Computed values

* SnZnO2 (space group P3m1): DFT (PBE) m$_h$* (harmonic average over directions) 0.952 m_e